ferroelectric LiNbO3 [R3c], interstitial Ru | r2SCAN meta-GGA (remark: the spin is unsure; a lower state may be missing; the guest may have taken a host atom's site) | number of singly occupied orbitals in the +5 charge state: 3 | number of singly occupied orbitals in the +4 charge state: 2 | number of singly occupied orbitals in the +3 charge state: 1 | number of singly occupied orbitals in the +2 charge state: 0.0 | m_loc(Ru), q = +5, PAW-sphere projection: 2.08 Bohr magnetons | m_loc(Ru), q = +4, PAW-sphere projection: 1.54 Bohr magnetons
zinc blende gallium(III) phosphide [F-43m], substitutional arsenic impurity at the gallium site | r2SCAN meta-GGA | number of singly occupied orbitals in the +2 charge state: 0.0 | number of singly occupied orbitals in the +1 charge state: 1 | number of singly occupied orbitals in the 0 charge state: 0.0 | number of singly occupied orbitals in the -1 charge state: 1 | m_loc(As), q = +1, PAW-sphere projection: 0.10 Bohr magnetons | m_loc(As), q = -1, PAW-sphere projection: 0.25 Bohr magnetons
ZrSiO4 [I41/amd], Y on Si's site | r2SCAN meta-GGA | number of singly occupied orbitals in the +3 charge state: 0.0 | number of singly occupied orbitals in the +2 charge state: 1 | number of singly occupied orbitals in the +1 charge state: 0.0 | number of singly occupied orbitals in the 0 charge state: 1 | number of singly occupied orbitals in the -1 charge state: 0.0
B-tantalum(V) oxide, substitutional gallium impurity at the tantalum site | r2SCAN meta-GGA | number of singly occupied orbitals in the 0 charge state: 0.0 | number of singly occupied orbitals in the -1 charge state: 1 | number of singly occupied orbitals in the -2 charge state: 0.0 | m_loc(Ga), q = -1, PAW-sphere projection: -0.01 Bohr magnetons
Si2ON2 (disilicon dinitride oxide) [Cmc21], substitutional selenium impurity at the oxygen site | r2SCAN meta-GGA | number of singly occupied orbitals in the +1 charge state: 1 | number of singly occupied orbitals in the 0 charge state: 0.0 | m_loc(Se), q = +1, PAW-sphere projection: 0.44 Bohr magnetons
greenockite (cadmium(II) sulfide), substitutional antimony impurity at the cadmium site | r2SCAN+rVV10 | number of singly occupied orbitals in the +3 charge state: 0.0 | number of singly occupied orbitals in the +2 charge state: 1 | number of singly occupied orbitals in the +1 charge state: 0.0 | m_loc(Sb), q = +2, PAW-sphere projection: 0.11 Bohr magnetons
corundum-type gallia, substitutional boron impurity at the oxygen site | r2SCAN meta-GGA | number of singly occupied orbitals in the +5 charge state: 0.0 | number of singly occupied orbitals in the +3 charge state: 0.0 | number of singly occupied orbitals in the -1 charge state: 0.0 | number of singly occupied orbitals in the -2 charge state: 1 | m_loc(B), q = -2, PAW-sphere projection: 0.29 Bohr magnetons